Relaxed structures from a DFT study of Ti on Al's site at the threading edge (a-type) dislocation in AlN (P63mc)

They can include metastable forms and reference structures, such as a clean host or a free molecule. Learned potentials proposed many of the starting structures, and made any amorphous part.

The defect in the dipole's cell (Al339N340Ti, net moment 1 μB), relaxed in r2SCAN:
680
Lattice="26.4386 0 -0.0002 1.6211 26.9622 -0.0001 0 0 9.9566" pbc="T T T"
Al 21.012 19.165 0.005
Al 18.079 19.363 0.001
Al 16.844 22.167 0.003
N 8.996 9.064 1.821
N 22.234 16.196 1.836
N 23.618 18.947 1.828
N 19.95 22.01 1.776
N 22.158 0.148 1.898
N 18.888 0.202 1.898
N 25.457 0.241 1.897
N 2.345 0.414 1.896
N 15.559 0.396 1.898
N 5.667 0.591 1.897
N 12.244 0.587 1.899
N 8.957 0.673 1.9
N 20.549 2.825 1.894
N 23.781 2.825 1.894
N 0.613 2.922 1.895
N 17.301 2.916 1.897
N 3.93 3.092 1.897
N 13.994 3.101 1.898
N 7.29 3.304 1.9
N 10.64 3.314 1.901
N 18.995 5.529 1.893
N 22.174 5.479 1.891
N 25.36 5.512 1.892
N 2.146 5.631 1.896
N 15.788 5.657 1.899
N 5.439 5.847 1.905
N 12.502 5.882 1.907
N 8.985 6.252 1.932
N 20.659 8.194 1.884
N 23.723 8.176 1.883
N 17.62 8.305 1.885
N 26.779 8.258 1.883
N 3.344 8.443 1.88
N 14.639 8.496 1.881
N 6.226 8.732 1.857
N 11.772 8.775 1.857
N 22.203 10.879 1.875
N 25.192 10.918 1.874
N 19.225 10.975 1.878
N 1.702 11.098 1.877
N 16.294 11.179 1.881
N 4.606 11.353 1.872
N 13.391 11.404 1.873
N 7.498 11.615 1.858
N 10.492 11.632 1.858
N 20.739 13.621 1.869
N 23.694 13.568 1.863
N 26.616 13.748 1.871
N 17.842 13.871 1.882
N 3.078 14.005 1.876
N 14.922 14.071 1.878
N 6.002 14.227 1.871
N 8.996 14.311 1.87
N 11.992 14.255 1.872
N 25.116 16.367 1.859
N 19.39 16.561 1.886
N 1.553 16.662 1.876
N 16.456 16.748 1.881
N 4.49 16.868 1.876
N 13.504 16.909 1.88
N 7.484 16.979 1.876
N 10.503 16.992 1.877
N 21.054 19.233 1.9
N 26.382 19.305 1.87
N 18.079 19.404 1.883
N 2.888 19.502 1.877
N 5.915 19.626 1.88
N 15.089 19.559 1.885
N 8.98 19.679 1.882
N 12.048 19.656 1.884
N 24.052 21.77 1.904
N 27.381 22.034 1.892
N 4.174 22.205 1.889
N 16.85 22.152 1.9
N 7.367 22.31 1.889
N 10.536 22.336 1.89
N 13.694 22.282 1.892
N 22.118 24.412 1.906
N 25.486 24.507 1.901
N 2.395 24.708 1.895
N 18.729 24.669 1.903
N 15.429 24.85 1.896
N 5.691 24.876 1.894
N 8.945 24.972 1.894
N 12.179 24.964 1.895
Al 18.389 21.177 2.442
Al 20.347 23.712 2.436
Al 18.912 2.015 2.473
Al 22.162 1.961 2.473
Al 25.433 2.043 2.474
Al 2.303 2.205 2.475
Al 15.611 2.193 2.475
Al 5.639 2.392 2.476
Al 12.284 2.393 2.476
Al 8.965 2.487 2.476
Al 20.574 4.625 2.476
Al 23.772 4.624 2.476
Al 0.557 4.715 2.478
Al 17.366 4.717 2.477
Al 3.829 4.879 2.481
Al 14.104 4.893 2.48
Al 7.183 5.09 2.502
Al 10.743 5.109 2.497
Al 19.104 7.326 2.481
Al 22.186 7.275 2.479
Al 25.277 7.307 2.48
Al 1.91 7.422 2.483
Al 16.055 7.453 2.483
Al 4.914 7.613 2.485
Al 13.074 7.648 2.485
Al 7.751 7.921 2.49
Al 10.262 7.951 2.495
Al 20.689 9.984 2.479
Al 23.709 9.965 2.478
Al 17.699 10.102 2.481
Al 26.718 10.05 2.479
Al 3.237 10.24 2.478
Al 14.763 10.298 2.479
Al 6.139 10.509 2.474
Al 11.865 10.548 2.475
Al 9 10.762 2.473
Al 22.205 12.656 2.476
Al 25.199 12.696 2.475
Al 19.228 12.761 2.479
Al 1.7 12.889 2.476
Al 16.319 12.982 2.479
Al 4.606 13.142 2.475
Al 13.402 13.191 2.477
Al 7.518 13.365 2.478
Al 10.481 13.381 2.478
Al 23.713 15.323 2.471
Al 20.726 15.388 2.477
Al 26.631 15.528 2.473
Al 17.861 15.676 2.479
Al 3.082 15.798 2.476
Al 14.933 15.864 2.479
Al 6.014 16.001 2.478
Al 11.984 16.029 2.479
Al 8.996 16.081 2.479
Al 22.242 17.908 2.453
Al 25.088 18.13 2.464
Al 19.508 18.383 2.478
Al 1.478 18.456 2.475
Al 16.539 18.539 2.481
Al 4.435 18.653 2.476
Al 13.543 18.694 2.478
Al 7.46 18.76 2.476
Al 10.508 18.772 2.477
Al 22.701 20.452 2.453
Al 25.845 21.037 2.458
Al 2.618 21.272 2.467
Al 15.233 21.342 2.474
Al 5.8 21.407 2.471
Al 12.099 21.441 2.475
Al 8.958 21.463 2.474
Al 23.842 23.581 2.465
Al 27.218 23.813 2.468
Al 17.027 23.939 2.467
Al 4.084 23.989 2.471
Al 7.338 24.098 2.473
Al 10.558 24.127 2.474
Al 13.774 24.072 2.473
Al 22.135 26.258 2.468
Al 25.447 26.318 2.47
Al 2.34 26.498 2.472
Al 18.802 26.461 2.466
Al 15.483 26.646 2.472
Al 5.66 26.668 2.473
Al 8.946 26.771 2.473
Al 12.203 26.764 2.473
N 7.719 7.836 4.343
N 10.292 7.853 4.345
N 9.002 10.732 4.33
N 23.723 15.297 4.345
N 22.235 17.857 4.315
N 25.079 18.113 4.335
N 18.909 2.036 4.385
N 22.162 1.98 4.384
N 25.435 2.067 4.384
N 2.305 2.235 4.385
N 15.61 2.219 4.386
N 5.645 2.42 4.39
N 12.281 2.417 4.391
N 8.966 2.51 4.391
N 20.575 4.637 4.38
N 23.772 4.637 4.38
N 0.555 4.733 4.381
N 17.369 4.731 4.383
N 3.826 4.901 4.386
N 14.109 4.911 4.387
N 7.204 5.126 4.394
N 10.733 5.137 4.394
N 19.109 7.323 4.373
N 22.186 7.275 4.372
N 25.274 7.307 4.372
N 1.898 7.415 4.37
N 16.071 7.441 4.371
N 4.885 7.59 4.364
N 13.107 7.62 4.365
N 20.685 9.973 4.368
N 23.71 9.956 4.366
N 26.724 10.037 4.366
N 17.693 10.084 4.369
N 3.244 10.22 4.366
N 14.759 10.276 4.369
N 6.145 10.481 4.356
N 11.863 10.518 4.356
N 22.202 12.64 4.36
N 19.212 12.738 4.364
N 25.212 12.678 4.359
N 1.716 12.869 4.364
N 16.305 12.96 4.37
N 4.622 13.12 4.363
N 13.39 13.17 4.365
N 7.528 13.345 4.353
N 10.476 13.361 4.354
N 20.708 15.356 4.354
N 26.644 15.51 4.358
N 17.849 15.653 4.37
N 3.095 15.778 4.365
N 14.925 15.847 4.37
N 6.024 15.986 4.363
N 11.977 16.015 4.365
N 8.998 16.069 4.363
N 19.494 18.348 4.371
N 1.472 18.437 4.365
N 16.546 18.531 4.376
N 4.433 18.644 4.369
N 13.544 18.686 4.374
N 7.46 18.756 4.37
N 10.508 18.768 4.371
N 22.637 20.544 4.379
N 25.818 21.046 4.389
N 18.42 21.185 4.37
N 2.606 21.279 4.383
N 15.248 21.345 4.382
N 5.796 21.416 4.379
N 12.105 21.446 4.38
N 8.958 21.471 4.378
N 23.835 23.607 4.392
N 20.363 23.726 4.37
N 27.213 23.838 4.385
N 4.082 24.012 4.383
N 17.032 23.957 4.387
N 7.34 24.117 4.383
N 10.56 24.142 4.383
N 13.778 24.087 4.385
N 22.131 26.277 4.389
N 25.447 26.345 4.387
N 2.342 26.529 4.385
N 18.802 26.49 4.382
N 5.664 26.696 4.386
N 15.482 26.671 4.387
N 8.949 26.793 4.386
N 12.204 26.785 4.387
Al 5.428 5.857 4.941
Al 12.517 5.889 4.939
Al 8.99 6.31 4.862
Al 8.998 9.005 4.943
Al 18.886 0.232 4.961
Al 22.16 0.173 4.959
Al 25.46 0.271 4.961
Al 2.348 0.444 4.962
Al 15.556 0.426 4.964
Al 5.67 0.616 4.962
Al 12.242 0.61 4.962
Al 8.958 0.693 4.961
Al 20.549 2.844 4.962
Al 23.784 2.846 4.961
Al 0.614 2.948 4.961
Al 17.3 2.94 4.961
Al 3.929 3.119 4.96
Al 13.995 3.125 4.96
Al 7.291 3.332 4.954
Al 10.64 3.338 4.954
Al 19 5.538 4.961
Al 22.175 5.49 4.962
Al 25.357 5.524 4.961
Al 2.137 5.644 4.957
Al 15.799 5.667 4.957
Al 20.66 8.191 4.966
Al 23.723 8.175 4.965
Al 17.623 8.296 4.966
Al 26.777 8.254 4.965
Al 3.339 8.43 4.965
Al 14.646 8.479 4.966
Al 6.23 8.699 4.957
Al 11.768 8.737 4.957
Al 22.202 10.869 4.968
Al 25.199 10.907 4.967
Al 19.218 10.96 4.969
Al 1.713 11.081 4.966
Al 16.286 11.158 4.966
Al 4.619 11.331 4.963
Al 13.38 11.38 4.965
Al 7.511 11.586 4.962
Al 10.483 11.602 4.963
Al 20.729 13.601 4.969
Al 23.701 13.551 4.968
Al 26.629 13.731 4.965
Al 17.83 13.847 4.966
Al 3.095 13.983 4.964
Al 14.91 14.049 4.968
Al 6.017 14.206 4.965
Al 11.98 14.235 4.967
Al 8.997 14.295 4.964
Al 22.232 16.171 4.966
Al 25.116 16.352 4.962
Al 19.385 16.526 4.965
Al 1.561 16.64 4.965
Al 16.452 16.728 4.972
Al 4.498 16.852 4.968
Al 13.498 16.893 4.971
Al 7.487 16.969 4.967
Al 10.501 16.981 4.968
Al 23.57 18.926 4.951
Al 21.081 19.116 4.99
Al 26.35 19.279 4.969
Al 18.103 19.387 4.98
Al 2.873 19.489 4.97
Al 15.096 19.547 4.975
Al 5.909 19.622 4.969
Al 8.979 19.677 4.969
Al 12.05 19.65 4.97
Al 24.035 21.779 4.955
Al 27.368 22.046 4.963
Al 4.168 22.218 4.966
Al 16.856 22.165 4.969
Al 7.365 22.32 4.966
Al 10.538 22.344 4.967
Al 13.7 22.288 4.969
Al 22.132 24.445 4.957
Al 25.488 24.536 4.961
Al 2.394 24.735 4.963
Al 18.716 24.712 4.966
Al 5.692 24.898 4.964
Al 15.427 24.872 4.967
Al 8.947 24.989 4.964
Al 12.179 24.98 4.965
Al 19.885 22.095 5.107
N 6.226 8.732 6.836
N 11.772 8.775 6.835
N 8.996 9.064 6.8
N 7.498 11.615 6.836
N 10.492 11.632 6.836
N 20.74 13.622 6.847
N 23.694 13.57 6.842
N 26.615 13.749 6.85
N 6.002 14.227 6.849
N 8.996 14.312 6.848
N 22.233 16.201 6.822
N 25.114 16.371 6.837
N 23.612 18.957 6.81
N 26.379 19.305 6.85
N 18.888 0.204 6.878
N 22.16 0.151 6.874
N 25.457 0.242 6.875
N 2.346 0.414 6.874
N 15.56 0.397 6.876
N 5.667 0.591 6.876
N 12.244 0.587 6.877
N 8.957 0.673 6.878
N 20.549 2.826 6.872
N 23.782 2.825 6.872
N 0.613 2.922 6.873
N 17.301 2.917 6.875
N 3.93 3.092 6.875
N 13.994 3.101 6.877
N 7.29 3.304 6.878
N 10.64 3.314 6.88
N 18.995 5.529 6.871
N 22.174 5.48 6.869
N 25.36 5.512 6.87
N 2.146 5.631 6.875
N 15.788 5.658 6.877
N 5.439 5.847 6.883
N 12.502 5.882 6.885
N 8.985 6.252 6.91
N 20.659 8.194 6.862
N 23.723 8.176 6.861
N 17.62 8.305 6.863
N 26.779 8.259 6.861
N 3.344 8.443 6.858
N 14.639 8.496 6.86
N 22.203 10.88 6.853
N 25.192 10.919 6.853
N 19.226 10.975 6.856
N 1.702 11.098 6.855
N 16.294 11.179 6.859
N 4.606 11.353 6.85
N 13.391 11.404 6.851
N 17.842 13.871 6.859
N 3.078 14.005 6.854
N 14.922 14.071 6.857
N 11.992 14.256 6.851
N 19.388 16.559 6.856
N 1.553 16.662 6.854
N 16.456 16.748 6.86
N 4.49 16.868 6.854
N 13.504 16.91 6.858
N 7.484 16.979 6.854
N 10.503 16.992 6.855
N 21.045 19.226 6.857
N 18.078 19.409 6.858
N 2.887 19.502 6.856
N 5.914 19.626 6.859
N 15.089 19.56 6.864
N 8.98 19.679 6.86
N 12.048 19.656 6.862
N 24.051 21.777 6.871
N 19.993 21.999 6.901
N 27.38 22.034 6.868
N 4.174 22.205 6.867
N 16.855 22.151 6.865
N 7.367 22.31 6.867
N 10.537 22.336 6.868
N 13.696 22.282 6.869
N 22.127 24.42 6.875
N 25.487 24.509 6.878
N 2.395 24.709 6.873
N 18.729 24.677 6.872
N 15.43 24.849 6.875
N 5.691 24.876 6.872
N 8.946 24.972 6.873
N 12.179 24.963 6.874
Al 22.235 17.919 7.438
Al 25.081 18.135 7.447
Al 22.689 20.48 7.427
Al 25.843 21.04 7.435
Al 18.392 21.177 7.438
Al 2.617 21.272 7.445
Al 5.8 21.407 7.45
Al 23.844 23.585 7.441
Al 20.365 23.723 7.446
Al 27.218 23.814 7.446
Al 17.031 23.937 7.447
Al 4.084 23.989 7.449
Al 22.139 26.261 7.446
Al 25.447 26.32 7.447
Al 18.911 2.016 7.452
Al 22.163 1.963 7.451
Al 25.434 2.043 7.452
Al 2.303 2.205 7.454
Al 15.611 2.194 7.454
Al 5.639 2.392 7.454
Al 12.285 2.393 7.454
Al 8.965 2.487 7.454
Al 20.574 4.626 7.455
Al 23.772 4.625 7.454
Al 0.557 4.716 7.456
Al 17.366 4.718 7.456
Al 3.829 4.879 7.459
Al 14.104 4.893 7.458
Al 7.183 5.091 7.481
Al 10.743 5.109 7.476
Al 19.104 7.327 7.459
Al 22.186 7.275 7.457
Al 25.277 7.307 7.458
Al 1.91 7.422 7.461
Al 16.055 7.453 7.461
Al 4.914 7.613 7.463
Al 13.074 7.648 7.463
Al 7.751 7.921 7.468
Al 10.262 7.951 7.473
Al 20.689 9.985 7.458
Al 23.708 9.965 7.457
Al 17.699 10.103 7.459
Al 26.718 10.051 7.458
Al 3.237 10.24 7.457
Al 14.763 10.298 7.457
Al 6.139 10.509 7.452
Al 11.865 10.548 7.454
Al 9 10.763 7.451
Al 22.204 12.657 7.454
Al 25.198 12.697 7.455
Al 19.228 12.762 7.458
Al 1.699 12.89 7.454
Al 16.318 12.982 7.456
Al 4.606 13.142 7.454
Al 13.402 13.192 7.455
Al 7.518 13.365 7.456
Al 10.481 13.381 7.457
Al 23.713 15.326 7.452
Al 20.723 15.389 7.455
Al 26.629 15.531 7.452
Al 17.86 15.675 7.457
Al 3.082 15.798 7.454
Al 14.933 15.864 7.457
Al 6.014 16.001 7.456
Al 11.984 16.029 7.458
Al 8.996 16.081 7.457
Al 19.499 18.378 7.457
Al 1.476 18.456 7.454
Al 16.539 18.54 7.459
Al 4.434 18.653 7.455
Al 13.542 18.694 7.457
Al 7.46 18.76 7.455
Al 10.508 18.773 7.456
Al 15.237 21.344 7.453
Al 12.1 21.441 7.453
Al 8.958 21.463 7.452
Al 7.338 24.098 7.451
Al 10.558 24.127 7.452
Al 13.775 24.072 7.452
Al 2.34 26.498 7.45
Al 18.802 26.46 7.454
Al 15.484 26.646 7.451
Al 5.66 26.668 7.451
Al 8.946 26.771 7.452
Al 12.204 26.764 7.452
N 25.274 7.308 9.35
N 1.898 7.416 9.348
N 16.07 7.441 9.35
N 4.884 7.59 9.342
N 13.107 7.619 9.343
N 7.718 7.836 9.322
N 10.291 7.853 9.323
N 20.686 9.974 9.346
N 23.71 9.957 9.345
N 26.723 10.039 9.344
N 17.693 10.084 9.347
N 3.244 10.221 9.344
N 14.758 10.275 9.347
N 6.144 10.482 9.334
N 11.862 10.517 9.334
N 9.002 10.732 9.308
N 22.202 12.642 9.339
N 19.212 12.737 9.343
N 25.208 12.683 9.338
N 1.714 12.871 9.342
N 16.302 12.955 9.348
N 4.622 13.12 9.341
N 13.388 13.168 9.343
N 7.528 13.345 9.332
N 10.475 13.361 9.332
N 23.713 15.31 9.324
N 20.705 15.357 9.332
N 26.638 15.515 9.336
N 17.84 15.64 9.349
N 3.093 15.778 9.344
N 14.918 15.842 9.348
N 6.023 15.986 9.341
N 11.975 16.014 9.343
N 8.997 16.069 9.341
N 22.197 17.896 9.299
N 25.061 18.123 9.316
N 19.452 18.305 9.345
N 1.466 18.438 9.343
N 4.432 18.643 9.348
N 7.459 18.756 9.349
N 10.505 18.768 9.35
N 22.687 20.598 9.349
N 18.908 2.035 9.364
N 22.166 1.986 9.363
N 25.437 2.07 9.362
N 2.306 2.236 9.363
N 15.611 2.216 9.365
N 5.645 2.421 9.368
N 12.281 2.417 9.369
N 8.966 2.51 9.369
N 20.575 4.637 9.359
N 23.773 4.639 9.358
N 0.555 4.734 9.359
N 17.369 4.73 9.361
N 3.827 4.902 9.364
N 14.109 4.91 9.366
N 7.204 5.127 9.372
N 10.733 5.137 9.373
N 19.109 7.322 9.351
N 22.187 7.276 9.351
N 16.523 18.519 9.353
N 13.537 18.686 9.352
N 25.835 21.055 9.367
N 18.332 21.159 9.356
N 2.61 21.28 9.36
N 15.234 21.349 9.363
N 5.796 21.416 9.357
N 12.1 21.447 9.358
N 8.957 21.471 9.357
N 23.849 23.62 9.372
N 20.407 23.781 9.352
N 27.217 23.841 9.364
N 4.084 24.012 9.362
N 17.034 23.954 9.367
N 7.34 24.117 9.361
N 10.559 24.143 9.361
N 13.777 24.088 9.364
N 22.146 26.294 9.368
N 25.452 26.351 9.365
N 2.344 26.53 9.363
N 18.802 26.476 9.368
N 5.664 26.697 9.364
N 15.482 26.671 9.366
N 8.949 26.793 9.364
N 12.203 26.785 9.365
Al 8.99 6.31 9.84
Al 18.886 0.228 9.936
Al 22.166 0.181 9.938
Al 25.463 0.273 9.939
Al 2.349 0.445 9.941
Al 15.56 0.419 9.941
Al 5.67 0.616 9.94
Al 12.242 0.609 9.94
Al 8.958 0.693 9.939
Al 20.549 2.844 9.939
Al 23.785 2.848 9.939
Al 0.615 2.949 9.939
Al 17.3 2.938 9.939
Al 3.93 3.12 9.938
Al 13.996 3.123 9.938
Al 7.291 3.332 9.932
Al 10.641 3.338 9.932
Al 19 5.538 9.939
Al 22.175 5.49 9.94
Al 25.358 5.525 9.939
Al 2.137 5.645 9.935
Al 15.799 5.666 9.935
Al 5.428 5.857 9.919
Al 12.517 5.888 9.918
Al 20.66 8.191 9.944
Al 23.723 8.176 9.943
Al 17.623 8.296 9.944
Al 26.777 8.256 9.943
Al 3.338 8.431 9.944
Al 14.646 8.478 9.944
Al 6.229 8.699 9.935
Al 11.768 8.737 9.935
Al 8.998 9.005 9.921
Al 22.202 10.87 9.946
Al 25.197 10.91 9.945
Al 19.218 10.959 9.947
Al 1.712 11.082 9.944
Al 16.285 11.156 9.945
Al 4.619 11.331 9.942
Al 13.38 11.379 9.943
Al 7.511 11.586 9.94
Al 10.483 11.602 9.941
Al 20.729 13.603 9.947
Al 23.697 13.559 9.945
Al 26.627 13.734 9.943
Al 17.826 13.841 9.945
Al 3.095 13.983 9.943
Al 14.908 14.047 9.946
Al 6.017 14.206 9.943
Al 11.979 14.235 9.945
Al 8.997 14.295 9.943
Al 22.221 16.195 9.936
Al 25.111 16.36 9.941
Al 19.373 16.513 9.947
Al 1.559 16.641 9.943
Al 16.446 16.721 9.949
Al 4.496 16.852 9.946
Al 13.495 16.893 9.948
Al 7.486 16.969 9.946
Al 10.499 16.981 9.946
Al 23.546 18.953 9.924
Al 26.344 19.282 9.946
Al 2.87 19.489 9.948
Al 5.908 19.622 9.947
Al 8.977 19.677 9.947
Al 12.046 19.651 9.949
Ti 20.095 21.845 9.917
Al 24.065 21.793 9.935
Al 27.376 22.048 9.942
Al 4.169 22.218 9.944
Al 7.365 22.321 9.944
Al 10.536 22.345 9.945
Al 13.694 22.29 9.947
Al 22.143 24.466 9.935
Al 25.494 24.543 9.939
Al 2.396 24.737 9.942
Al 18.744 24.674 9.948
Al 5.692 24.899 9.942
Al 15.43 24.871 9.942
Al 8.946 24.99 9.942
Al 12.179 24.981 9.943
Al 15.087 19.549 9.951
